Crystal, Symmetry, System, Theory, Result
TaNbC2, P-6m2, -, DFT-r2SCAN, "near-Fermi-level density of states (DOS, window half-width ≈ 0.4 eV) 0.720 states/eV per atom"
AlB2-type B2Nb, -, "Ti atom occupying a Nb lattice site, 1 out of 8", vdW-DF-C09, "near-Fermi-level density of states (DOS, window half-width ≈ 0.4 eV) 0.323 states/eV per atom"
MgAuGa, P31m, "Ag substituting for Au (next to 6 Ga and 3 Mg), 1 in 9", MS2, "near-Fermi-level density of states (DOS, window half-width ≈ 0.4 eV) 0.283 states/eV per atom"
NbW4, I4/mmm, "neutral vacancy on the Nb sublattice, 25-site supercell", DFT-PBEsol, "near-Fermi-level density of states (DOS, window half-width ≈ 0.4 eV) 0.588 states/eV per atom"
AlAsIn2Sb2, P3m1, "S atom occupying a Sb lattice site (next to 1 Al and 3 In), 1 out of 8", vdW-DF2, "near-Fermi-level density of states (DOS, window half-width ≈ 0.4 eV) 0.136 states/eV per atom"
CdCoO6Sn2, R3, -, revTPSS, "near-Fermi-level density of states (DOS, window half-width ≈ 0.4 eV) 0.035 states/eV per atom; spin polarisation in the vicinity of the Fermi level -74.60 %; largest single-site spin moment (m_max) 2.616 μ_B"
CoNiSi4, R-3m, -, LAK, "near-Fermi-level density of states (DOS, window half-width ≈ 0.4 eV) 0.168 states/eV per atom"
NiAs-type BiNi, -, -, rev-vdW-DF2, "near-Fermi-level density of states (DOS, window half-width ≈ 0.4 eV) 0.635 states/eV per atom"
Si4Ge3C, P-43m, "neutral C vacancy, 64-atom cell", GFN1-xTB (tight binding), "near-Fermi-level density of states (DOS, window half-width ≈ 0.4 eV) 0.289 states/eV per atom"
Sn2S3Te, Ima2, -, DFT-PBEsol, "near-Fermi-level density of states (DOS, window half-width ≈ 0.4 eV) 0.209 states/eV per atom"
Hf3Si8W, Amm2, -, DFT-PBEsol, "near-Fermi-level density of states (DOS, window half-width ≈ 0.4 eV) 0.406 states/eV per atom"
InLi2Pd, F-43m, "neutral vacancy on the Li sublattice (next to 4 In and 4 Li), 32-site supercell", DFT-PBE, "near-Fermi-level density of states (DOS, window half-width ≈ 0.4 eV) 0.405 states/eV per atom"
AsLuPSc, I-4m2, -, DFT-PBE, "near-Fermi-level density of states (DOS, window half-width ≈ 0.4 eV) 0.135 states/eV per atom; E_mix (ref. LuScP2 and LuScAs2, both P4/mmm) 7.728 meV atom⁻¹"
Co4NbTi, F-43m, -, SCAN, "near-Fermi-level density of states (DOS, window half-width ≈ 0.4 eV) 1.289 states/eV per atom"
As2W, C2/m, "neutral vacancy on the As sublattice (6-fold site), 36-site supercell", DFT-r2SCAN, "near-Fermi-level density of states (DOS, window half-width ≈ 0.4 eV) 0.447 states/eV per atom"
LaLiSb2, P4/nmm, "Ba atom occupying a La lattice site, 1 out of 8", RPBE, "near-Fermi-level density of states (DOS, window half-width ≈ 0.4 eV) 0.294 states/eV per atom"